First-principles data

With r2SCAN+U, we obtain for Cr4OF11 (P1) a bulk modulus of 51 GPa.
With HSE06, we obtain for orthorhombic perovskite ScVO$_3$ a calculated band gap of 2.7 eV.
Calculations on rhombohedral Ba$_2$Pd$_3$Cu (No. 166) with r2SCAN yield a nearest neighbours (Pd–Cu) of 2.75 Å and a nearest neighbours (Ba–Pd) of 3.17 Å.
With r2SCAN+rVV10, we obtain for monoclinic Cs$_3$LaY$_2$Se$_6$ (No. 12) a mean Bader charge (Cs) of 0.77 e, a mean Bader charge (La) of 1.86 e, a mean Bader charge (Y) of 1.98 e and a mean Bader charge (Se) of -1.36 e.
With r2SCAN, we obtain for tetragonal Hf$_4$CuP (No. 124) a volume of 18 Å³ per atom.
With r2SCAN, we obtain for monoclinic La$_2$Ru$_2$Si (No. 15) a permittivity at 633 nm (ε1) of 6.1 and a permittivity at 633 nm (ε2) of 25.
Calculations on KBaCrCl6 (P-31c) with r2SCAN+U+rVV10 yield a formation energy of -2.1 eV per atom.
Calculations on cubic NpBi (No. 225) with r2SCAN+rVV10 yield a states at the Fermi level of 0.18 per eV per atom.